DFT results

r2SCAN+rVV10 gives the reaction O-Fe(acac)2* + H2O → O-Fe(OH)(acac)* + Hacac (co-reactant's ligand exchange; following O-H* + Fe(acac)3 → O-Fe(acac)2* + Hacac; the grafted Fe is bonded to one O of the surface) on alpha-cristobalite SiO2 (101) surface, single silanol coverage 4.9 /nm² (1.63 nm² cell) a TS bond length of the longer of the two Fe–O bonds that are cleaved of 2.20 angstrom and a lower bound on the magnitude of the imaginary frequency at the transition state of 647 cm^-1.
r²SCAN gives the complex formed by carbon-site oxygen and silicon-site beryllium in 4H-SiC (4H polytype, charge 0, on the C site with 4 Si at 1.88 to 1.90 Å and the Si site with 4 C at 1.88 to 1.89 Å) a C Bader charge (mean of 2 atoms, 3.9 Å from defect centre) of -2.74 e.
r2SCAN ΔSCF on r2SCAN+rVV10 geometries gives a Si atom (in C3H9Si; bonded to 3 C, and to O of the surface) of reacted SiMe3(OMe) (split into C3H9Si (on O) and CH3O (on Zr)) on clean (-111) face of ZrO2 in the monoclinic phase (coverage 0.75 per nm²) (remark: its lab check passed, but had no case like this; other products may be lower) an E_B(Si 2p3/2) (adsorbate-free surface E_vac = 0, calibrated to one experimental line) of 106.01 eV.
PBEsol at r2SCAN's lattice predicts that the complex formed by a hydrogen interstitial defect and phosphorus-site sulfur in GaP (charge 0, C3v symmetry, local vibrational mode: the highest of 3 found about its light atoms, mainly a stretch of Ga-H) has an ω_harm (64-site cell, 1 k-point) of 1580 cm^-1.
r²SCAN predicts that interstitial carbon (C_i) diffusion in Pd2Si (#189) (at the highest saddle for diffusion along [001], C next to 1 Si and 4 Pd, host Si displaced off the lattice sites) has a net Bader charge of carbon of -1.20 e and a carbon atomic volume V from Bader partitioning of 10.0 Å^3.
r2SCAN+rVV10 predicts that Pca2₁ Hf0.5Zr0.5O2 with 3.12% Ba on cation sites, compensated by vacancies on 1.56% of O sites ((001) film at 0% biaxial strain, one quasi-random Zr16Hf15BaO63 cell) has an average polar distortion amplitude per anion, measured from the fluorite positions of 0.289 angstrom.
HSE06 at r2SCAN's lattice gives the complex formed by gallium-site silicon and gallium-site calcium in GaN (charge 0, C1 symmetry) an average distance between the defect Si atom and 2 neighboring N atoms of 1.747 angstrom.
PBEsol ΔSCF on r2SCAN+rVV10 geometries predicts that a C atom (in C9H21O3Ti; bonded to 3 H and C; one of 6 alike) of reacted Ti(OiPr)4 (split into C9H21O3Ti (on Mo and O) and C3H7O (on Mo)) on p(2×1)-O/Mo(110) (0.5 ML, threefold hollow) (coverage 0.55 per nm²) (remark: not checked against measurements; other products may be lower) has a core-level C 1s binding-energy shift (relative to C bonded to 3 H and C in gaseous Ti(OiPr)4, after adding the adsorbate-free surface's work function) of -0.38 eV.
DD-r2SCAN gives the complex formed by silicon-site boron and silicon-site aluminum in hafnon (HfSiO4) (in its lowest form at each charge) (remark: the supercell may bias an open shell's anisotropy; not checked against measurements) a strain derivative of the defect formation energy, dE_f/dε, for biaxial tension in the (001) plane, q = -1, E_F at the VBM of 13 meV/%, a dE_f/dε for uniaxial stress ∥ [100] (ε > 0 in tension, q = -1, E_F = E_VBM, min. over orientations) of -31 meV/% and a max. dE_f/dε over orientations (uniaxial stress ∥ [100], tensile ε > 0, q = -1, E_F = E_VBM) of 44 meV/%.
LAK on r2SCAN geometries predicts that an O atom (bonded to 1 Ga and 2 Zn; 3.16 Å from the defect) at an O vacancy (charge +2; the missing O was bonded to 1 In, 1 Ga and 1 Zn; nearest metals In at 2.2 Å, Ga at 2.3 Å, Zn at 2.4 Å, Zn at 3.2 Å and Zn at 3.3 Å) in a-In–Ga–Zn–O with cation ratio In:Ga:Zn = 1:1:2 (remark: such values missed their lab check; a learned potential made the glass) has a NQCC C_Q for ¹⁷O of 5.40 MHz.
RPBE//r2SCAN+rVV10 predicts that the reaction O-BCl2* + H2O → O-BCl(OH)* + HCl (co-reactant's ligand exchange; following O-H* + BCl3 → O-BCl2* + HCl; the grafted B is bonded to two O of the surface) on hydroxylated m-HfO2(-111) slab carrying 2.3 terminal OH and 2.3 bridging OH groups per square nanometre (1.31 nm² cell) (remark: not checked against measurements; other bonds change too; the reference surface relaxed to a lower form) has a reaction energy with reactants and products at infinite separation of -0.09 eV, a relative energy of the adsorbed product state before desorption (separated reactants = 0) of -0.04 eV and a volatile by-product desorption energy of -0.04 eV.
LAK on r2SCAN geometries predicts that an In atom (bonded to 6 O at 2.10 to 2.56 Å) in amorphous In-Ga mixed oxide with a molar In-to-Ga ratio of 2:1 (defect-free, quenched sample 3) (remark: such values missed their lab check, which had only other elements; a learned potential made the glass) has a ¹¹⁵In NQCC (C_Q) of 91 MHz.
r2SCAN molecular dynamics gives the silicon recoil atom in Si2N2O (sinoite structure, axes c < b < a, bonded to 3 N and 1 O, 200-atom cell at 0 K, kicked along [0.4 -1 0.14], 32° from pointing at a bonded neighbour, on a line that passes 0.5 Å from the Si atom 3.0 Å ahead, one trajectory after a recoil of 56.3 eV) a PE at 36.96 fs, referenced to the perfect lattice of 36.94 eV, a PE at 55.3 fs, referenced to the perfect lattice of 43.69 eV, a PE at 83.28 fs, referenced to the perfect lattice of 40.25 eV, a PE at 123.46 fs, referenced to the perfect lattice of 34.02 eV, a PE at 184.81 fs, referenced to the perfect lattice of 28.47 eV and a PE at 275.46 fs, referenced to the perfect lattice of 21.89 eV.
r²SCAN predicts that a Ga atom (neighbours O at 1.93, 1.94, 1.98 and 1.99 Å; H at 1.58 Å; nearest metal Ga at 2.85 Å; 1.58 Å from the defect) at interstitial H (charge -1; as H on metal; nearest metals Ga at 1.6 Å, Ga at 2.1 Å, In at 2.9 Å, Ga at 3.0 Å and Ga at 3.0 Å) in amorphous In-Ga mixed oxide with a molar In-to-Ga ratio of 1:5 (remark: not checked against measurements; a learned potential made the glass; usually not the lowest form at this charge; without the cell's charged background, about 0.2 eV higher per unit of positive charge; with the core hole its sign may differ) has an initial-state gallium 1s core-electron binding energy minus its mean value in the film without defects of -0.41 eV and a Ga 1s binding energy shift in the initial-state approximation, relative to the same atom without the defect of -0.21 eV.
optB88-vdW//rev-vdW-DF2 predicts that PtF2 on Pt(111) (remark: the same calculation in rev-vdW-DF2 missed its lab check on binding energies) has a ΔG_ads (harmonic approximation, 200 °C, 10 Pa) of -1.50 eV, a ΔG_ads (harmonic approximation, 300 °C, 10 Pa) of -1.25 eV and a ΔG_ads (harmonic approximation, 400 °C, 10 Pa) of -0.99 eV.
rev-vdW-DF2//r2SCAN+rVV10 gives the etch step (*Ge)2Ge(OH)2 + HF(g) → (*Ge)GeF(OH)2 + *GeH (HF breaking the Ge-Ge back bond; once the site has reacted with 1 H2O) on Ge(111), with one H on each top Ge atom (1.25 nm² cell) (remark: r2SCAN+rVV10 missed its lab check on barriers; a higher saddle may lie on the way) an E(TS) − E(adsorbed reactants) of 1.71 eV, a ΔE‡ measured from the separated reactants of 1.12 eV and a back-reaction barrier of 1.14 eV.